Computed values

[MACE-MPA-0 (machine-learned potential)] LiB (lithium monoboride) (space group P63/mmc, #194), cell parameters taken from RhB: wavenumber of the lowest-lying optical phonon at the Brillouin zone centre (negative if imaginary) = -689.1 1/cm
[MACE-MPA-0 (machine-learned potential)] InNiCoSb (space group Pmma, #51): wavenumber of the lowest-lying optical phonon at the Brillouin zone centre (negative if imaginary) = 49.96 1/cm
[PET-OMAD-S (machine-learned potential)] ordered Hg0.5Zn0.5Se0.5Te0.5 (space group Pmn21, #31): wavenumber of the lowest-lying optical phonon at the Brillouin zone centre (negative if imaginary) = 15.35 1/cm
[PET-OMAD-S (machine-learned potential)] In2ZnTe2 (space group P21/m): wavenumber of the lowest-lying optical phonon at the Brillouin zone centre (negative if imaginary) = 28.56 1/cm
[DFT-PBEsol] Ba2GaO3Br (space group P4/nmm): wavenumber of the lowest-lying optical phonon at the Brillouin zone centre (negative if imaginary) = 35.94 1/cm, relative permittivity εr (electronic contribution, averaged over directions) = 4.479, direction-averaged n(0) = 2.116, optical anisotropy Δn (ne − no) = -0.066
[DFT-PBEsol] CoTaSi (space group F-43m, #216): wavenumber of the lowest-lying optical phonon at the Brillouin zone centre (negative if imaginary) = 270.3 1/cm
[PET-OMat-S (machine-learned potential)] Hf2ReRh (space group P4/mmm): wavenumber of the lowest-lying optical phonon at the Brillouin zone centre (negative if imaginary) = 89.51 1/cm
[DFT-PBEsol] Al4NiPtRu2 (space group P4mm, #99): wavenumber of the lowest-lying optical phonon at the Brillouin zone centre (negative if imaginary) = 78.18 1/cm
[PET-OMat-S (machine-learned potential)] PtRh6Mg (space group C2/m, #12): wavenumber of the lowest-lying optical phonon at the Brillouin zone centre (negative if imaginary) = 117.2 1/cm
[PET-OMat-S (machine-learned potential)] CoRuBaO6 (space group P-31m, #162): wavenumber of the lowest-lying optical phonon at the Brillouin zone centre (negative if imaginary) = 43.05 1/cm
[PET-OMat-S (machine-learned potential)] ordered PdCoSi0.75Ge0.25 (space group I4mm, #107): wavenumber of the lowest-lying optical phonon at the Brillouin zone centre (negative if imaginary) = 75.89 1/cm
[DFT-PBEsol] AlCoRuMo (space group Pmmm, #47): wavenumber of the lowest-lying optical phonon at the Brillouin zone centre (negative if imaginary) = 118.0 1/cm